Calculated properties

* ZnMgTe (Zn content 93.75%)/AlAsSb (Sb content 81.25%), (110) orientation, at the in-plane lattice constant of AlAs0.1875Sb0.8125: HSE06 + spin-orbit coupling (remark: this method failed a lab check: barrier for electrons) conduction band offset (AlAs0.1875Sb0.8125 relative to Zn0.9375Mg0.0625Te) -0.147 eV
* P_Si substitutional impurity at the ScSi(010)∥Si(001) interface, incorporated dose: 0.42x10^14 at/cm2: r2SCAN meta-GGA (remark: the Fermi level reaches a band edge; an idealized interface; this method failed its lab check) change in electron barrier height upon doping 0.00 eV
* Au(001)/B-type pentoxide-type Ta2O5(111): r²SCAN+rVV10 with HSE06 band edges n-SBH 1.50 eV; vs expt.: Au on Ta2O5: Schottky barrier for electrons = 1.6 eV (film, top electrode)
* Pnma Ca2SiO4(010) on R-3 MgPdF6(01-12): r²SCAN+rVV10 ideal work of separation (W_sep) 1.27 J/m², minimum interfacial distance 2.02 angstrom, interface dipole -2.55 eV
* Sn(100)/B-ended aluminium diboride-type VB2(0001): r²SCAN+rVV10 separation work 1.71 J/m², W_adh (upper limit 2 × metal surface energy) 1.19 J/m², angle of contact 0 deg, equilibrium interface separation deq 2.41 angstrom
* I41/amd HfSiO4(110) on Pnma GaO2H(100): r²SCAN+rVV10 with HSE06 band edges valence band offset (HfSiO4 relative to GaO2H) 0.36 eV, conduction band offset (HfSiO4 relative to GaO2H) 2.13 eV
* crystalline TiN on amorphous Al2O3: r²SCAN with HSE06 band edges (remark: a learned potential made the glass; doubtful) p-SBH 4.918 eV
* a-Al2O3/largely disordered Ni3Hf interface: r2SCAN meta-GGA (remark: a learned potential made the glass; this method failed its lab check) eWF 4.113 eV
* cubic AuZn(110)/tetragonal BaSrTi2O6(100) [perovskite (110)] stack: r²SCAN+rVV10 with HSE06 band edges (remark: this method failed a lab check: a barrier's change between two metals on one substrate) n-SBH 0.14 eV, p-SBH 3.16 eV
* arsenic replacing silicon at the interface of C54 TiSi2(111) on Si(001), incorporated dose: 1.12x10^14 at/cm2: HSE06 hybrid DFT (remark: an idealized interface; the same calculation in r2SCAN failed its lab check) energy change on moving the impurity from the main interface site to a substitutional site in the silicon interior 0.94 eV, energy difference ΔE (substitutional site in the 3rd Si atomic plane minus main interfacial site) 0.39 eV, energy with respect to the main interfacial site when replacing Si in the first atomic layer of silicon 0.04 eV, layer-resolved impurity site energy, silicon site, atomic layer 2 of TiSi2 (C54 phase), vs. main interface site 0.00 eV, site energy of the impurity at a bulk Si lattice site in C54-phase TiSi2 with respect to the main interface site 0.32 eV
* hexagonal Ti(10-11) deposited on monoclinic BeP2(110): r²SCAN+rVV10 (remark: this method failed a lab check: work of separation) ideal work of separation (W_sep) 3.39 J/m²
* orthorhombic Ag3Sn(100) deposited on monoclinic Ni3Sn4(100): r²SCAN+rVV10 minimum interfacial distance 2.48 angstrom
* NiSi2 on Si(100), with interfacial Ba: r²SCAN with HSE06 band edges (remark: this method failed its lab check) n-SBH -0.05 eV, p-SBH 1.17 eV
* rutile IrO2(110)/rhombohedral SnSb2Te4(0001) stack: r²SCAN+rVV10 with HSE06 band edges (remark: this method failed a lab check: a barrier's change between two metals on one substrate) n-SBH 0.11 eV, p-SBH 0.11 eV
* ScP on ZnO(10-10): r²SCAN with HSE06 band edges (remark: this method failed its lab check) n-SBH -0.17 eV, p-SBH 2.67 eV
* 1L-Mo0.75W0.25S2/1L-ZrSSe: HSE06 with r²SCAN's spin-orbit shift computed Eg(ZrSSe) 1.376 eV, computed Eg(Mo0.75W0.25S2) 2.064 eV